Computed values

GGA-PBEsol predicts that Mn3Pt2 in P4/mmm, #123 (remark: not the ground state; doubtful) has a compression modulus of 172 GPa.

GGA-PBEsol predicts that LiSr2AsO in P4/mmm, #123 has a compression modulus of 57 GPa.

HSE06 gives LaPdSi in P-6m2, #187 a compression modulus of 95 GPa.

PET-MAD-S 1.6 (machine-learned potential) gives Sc2InAlGaN5 in Cm a compression modulus of 211 GPa.

MACE-MPA-0 (machine-learned potential) gives Zn5SSe4 in I4/mmm, #139 a compression modulus of 70 GPa.

GGA-PBEsol gives LaZrZnCd in I4/mmm, #139 a compression modulus of 73 GPa.

GGA-PBEsol gives Co3NiAl8 in Pm-3m, #221 a compression modulus of 124 GPa.

HSE06 gives Sr2PdAgN in P4/mmm, #123 a compression modulus of 59 GPa.

GGA-PBEsol predicts that RuMo5Al2 in P-4m2, #115 has a compression modulus of 243 GPa.

GGA-PBEsol gives Y2ZnC in P63/mmc, #194 a compression modulus of 69 GPa.

MACE-MPA-0 (machine-learned potential) gives Cu3Ag3O2 in P1, #1 a compression modulus of 102 GPa.

GGA-PBEsol gives Tl2SnZn2Te4 in C2/m, #12 a compression modulus of 28 GPa.

GGA-PBEsol predicts that AgCuSn4 in P4/mmm, #123 has a compression modulus of 69 GPa.

PET-OMat-S (machine-learned potential) predicts that AgInGeTe2S2 in C2 has a compression modulus of 24 GPa.

GGA-PBEsol predicts that BaCd5 in P6/mmm, #191 has a compression modulus of 47 GPa.

PET-OMat-S (machine-learned potential) gives HfPdGe in F-43m a compression modulus of 129 GPa.

PET-OMat-S (machine-learned potential) gives Mg2La3In in Cmmm a compression modulus of 36 GPa.

HSE06 predicts that Sc2RhZn in Fm-3m, #225 has a compression modulus of 111 GPa.

Stillinger-Weber (force field) predicts that Cd4Hg2S4TeSe in P1, #1 has a compression modulus of 58 GPa.

HSE06 predicts that Hf4PtAg in P4/mmm, #123 has a compression modulus of 133 GPa.

PET-OMat-S (machine-learned potential) gives Ta2Ir in I4/mcm, #140 a compression modulus of 234 GPa.

GGA-PBEsol predicts that CaAl2Se4 in I422, #97 has a compression modulus of 38 GPa.

GGA-PBEsol predicts that LaPtIn3 in I4mm has a compression modulus of 79 GPa.

MACE-MPA-0 (machine-learned potential) predicts that BaGaPO in P3m1 has a compression modulus of 53 GPa.

SevenNet-0 (machine-learned potential) gives CdPbSe2 in P4/mmm, #123 a compression modulus of 51 GPa.

GGA-PBEsol gives Mg2LaZnP3 in P63/mmc, #194 a compression modulus of 68 GPa.

HSE06 gives Zr4AgAl3 in I4/mmm a compression modulus of 107 GPa.

GGA-PBEsol gives Mg7Se6Te in R3m, #160 a compression modulus of 45 GPa.

HSE06 gives IrPtAl4 in C2/m a compression modulus of 183 GPa.

GGA-PBEsol gives Ir2Rh2Cu in Cm, #8 a compression modulus of 303 GPa.

PET-OMat-S (machine-learned potential) predicts that Pt2IrGe in Fmmm, #69 has a compression modulus of 219 GPa.

rigid-ion Morse (force field) gives LiFeSn2O6 in R3, #146 (remark: not the ground state) a compression modulus of 155 GPa.